Simulation summary

Compound	System	Theory	Remark	net areal density of Co atoms added per cycle at 100 °C [atoms/nm²]	net areal density of Si atoms added per cycle at 100 °C [atoms/nm²]	net areal density of Co atoms added per cycle at 300 °C [atoms/nm²]	net areal density of Si atoms added per cycle at 300 °C [atoms/nm²]	net areal density of Co atoms added per cycle at 400 °C [atoms/nm²]	net areal density of Si atoms added per cycle at 400 °C [atoms/nm²]
CoSi thermal ALD recipe (dose 1: Co(Me-amd)2, dose 2: SiH2I2, substrate: Co/Si-terminated CoSi(100))	doses: 10 Pa for 2 s then 100 Pa for 10 s, with 5 s purges, Me-amd: N,N'-dimethylacetamidinate	a mean-field microkinetic model on RPBE//rev-vdW-DF2 (worse than guessing on published processes)	this model missed its lab check; growth from the precursor alone may be false; the precursor already loosens a ligand as it lands; the model has no sink for the precursor's carbon, so any that stays limits growth; some by-products' volatility is assumed; unlimited, CVD-like growth from an endless supply of gas, off the film's composition, with solid C favoured	3.0	6.0	65	130	170	340